Simulation summary

| formula | symmetry | case | theory | result |
|---|---|---|---|---|
| Ba4PdAg3 | Pmm2 | In_Pd, on 1 of 4 sublattice sites | GGA-PBEsol | density of states within about 0.4 eV of the Fermi level 0.718 states/eV per atom |
| CaAg2AlS4 | I-42m | V_Ag (q = 0), relative to the pure elements, supercell of 32 atoms | GGA-PBEsol | defect formation energy 0.6 eV |
| CdAs2 (cadmium diarsenide) | I4122 | Pd_As, on 1 of 16 sublattice sites | r2SCAN+D3(BJ)-ATM | substitution energy 1.6 eV |
| MgYRh | P31m | Zr_Y, on 1 of 9 sublattice sites | r²SCAN | density of states within about 0.4 eV of the Fermi level 0.558 states/eV per atom |
| LiAg3Ru2O6 (010) | C2/m | 8.9-Å-thick slab | HSE | work function 4.7 eV |
| TiCuAl (11-20) | P-6m2 | 8.4-Å-thick slab | GGA-PBEsol | surface energy 2.0 J/m² |
| MnFe2Sn | R-3m | Sn_Fe (q = 0), 32 atoms/cell | r²SCAN | density of states within about 0.4 eV of the Fermi level 0.807 states/eV per atom; spin polarisation near the Fermi level -32.38 %; net spin moment of the cell 26.89 μB; largest spin moment on one atom 3.422 μB |
| La2RhAl4Ge2 (100) | I4/mmm | 6.4-Å-thick slab | HSE | density of states within about 0.2 eV of the Fermi level 0.397 states/eV per atom |
| chalcopyrite lithium aluminum telluride (110) | - | 6.7-Å-thick slab | DFT-LDA | ionization potential 5.8 eV |
| Pd3Au8 | C2/m | Hg_Au (site 3 of 4), on 1 of 24 sublattice sites | vdW-DF2 | density of states within about 0.4 eV of the Fermi level 0.301 states/eV per atom |
| GaAlP2 | C2/m | (100) surface, 19.3 Å film | r2SCAN+D4 | surface energy 0.6 J/m² |
| Ca3Pd2Au7 (100) | C2/m | 13.5-Å-thick slab | PET-MAD-S 1.6 (machine-learned potential) | surface energy 1.0 J/m² |